Calculations on the point defect W$_{Ta}$ in fergusonite LuO$_4$Ta (C2/c) (1-in-4 replacement) with vdW-DF-cx yield a total spin moment m$_s$ of the cell of 1 μ_B and a largest local magnetic moment (spin contribution) of 0.693 μ_B.

With PBEsol+D3, we obtain for Ga substituting for Zn (site 1 of 2) in 4H-ZnS (P63mc) (1 in 16) (remark: doubtful: the moment doesn't fit the electron count, so bands are partly filled on this k-mesh) a total spin moment m$_s$ of the cell of 0.666 μ_B and a largest local magnetic moment (spin contribution) of 0.195 μ_B.

With optB88-vdW, we obtain for the point defect N$_{O}$ (next to 1 Sb and 1 Ta) in K$_2$O$_6$SbTa (P4/mmm) (dopant: N, 16.7%) a total spin moment m$_s$ of the cell of 1 μ_B and a largest local magnetic moment (spin contribution) of 0.475 μ_B.

Calculations on the point defect P$_{O}$ in rutile GeO$_2$ (1-in-16 replacement) with r²SCAN+rVV10 yield a total spin moment m$_s$ of the cell of 1 μ_B and a largest local magnetic moment (spin contribution) of 0.433 μ_B.

Calculations on the point defect Si$_{i}^{×}$ in Si-I (32-atom supercell) with SCC-DFTB (tight binding) (remark: doubtful) yield a total spin moment m$_s$ of the cell of 0.221 μ_B and a largest local magnetic moment (spin contribution) of 0.098 μ_B.

With PBE+D3, we obtain for the point defect Pb$_{Li}$ in elpasolite AlH$_6$LiNa$_2$ (1-in-4 replacement) (remark: doubtful) a total spin moment m$_s$ of the cell of 0.405 μ_B and a largest local magnetic moment (spin contribution) of 0.169 μ_B.

With LDA, we obtain for the point defect V$_{N}^{×}$ (site 4 of 4) in Al$_5$InN$_6$ (R3) (24-atom supercell) (remark: doubtful) a total spin moment m$_s$ of the cell of 0.000 μ_B and a largest local magnetic moment (spin contribution) of 0.000 μ_B.

With PBE+D3(BJ), we obtain for a neutral Cu vacancy in NaCuO (I4/mmm) (36-atom cell) a total spin moment m$_s$ of the cell of 0.984 μ_B and a largest local magnetic moment (spin contribution) of 0.159 μ_B.